Compound  Space group  System  Functional  Result  lab value
monoclinic As₂S₈TiZn  C2  phosphorus atom occupying a sulfur lattice site (P_S) (site 1 of 4), dopant: P, 6.25%  r2SCAN+D3(BJ)  calculated largest energy gap near the Fermi level 1.202 eV; calculated HOMO-LUMO energy gap ΔEHL 0.000 eV  -
rhombohedral BiFeO₃  R3c  -  HSE06  calculated largest energy gap near the Fermi level 3.332 eV; calculated HOMO-LUMO energy gap ΔEHL 3.332 eV; largest local magnetic moment (spin contribution) 4.127 μB  ordered moment = 3.75 μB (R3c, for Fe)